Computed values

compound & space group & system & functional & remark & max. power factor/τ (T = 300 K) [×10¹⁰ W/(m K² s)] & max. power factor/τ (T = 600 K) [×10¹⁰ W/(m K² s)] & max. power factor/τ (T = 900 K) [×10¹⁰ W/(m K² s)] \\
\hline
SrSi(AsO4)2 & C2/m, no. 12 & valence-band holes & r²SCAN+SOC & - & 16 & 29 & 37 \\
CuGa3As2Se2 & P-4m2, no. 115 & valence-band holes & HSE06+SOC & - & 7.8 & 22 & 41 \\
RuAl2 & Fddd, no. 70 & valence-band holes & HSE06+SOC & - & 2.4 & 6.4 & 14 \\
PtIn6Si2O9 & Fm-3m, no. 225 & valence-band holes & r²SCAN+SOC & - & 16 & 15 & 16 \\
C2H8Li2N10O3 & P-1 & electrons & r²SCAN+SOC & The electrons are so heavy that they may hop rather than move in bands, which the calculation assumes & 4.5 & 4.2 & 3.5 \\
BaTi5O11 & P21/c, no. 14 & n-type conduction & r²SCAN+SOC & - & 5.4 & 7.7 & 8.0 \\
CaAs & P-62m, no. 189 & valence-band holes & HSE06+SOC & - & 3.3 & 12 & 24 \\
Ba3BN3 & P4/mmm, no. 123 & valence-band holes & r²SCAN+SOC & The undoped crystal's own electrons and holes change the coefficient by 10 μV/K or more up to 10¹⁸ per cm³ at 600 K and up to 10¹⁹ at 900 K, and the second set's often at heavier doping and lower temperature too. Those values hang on the gap, and on giving electrons and holes the same relaxation time. r2SCAN usually makes a gap too narrow. HSE06 gives these bands a gap of 1.31 eV & 18 & 61 & 99 \\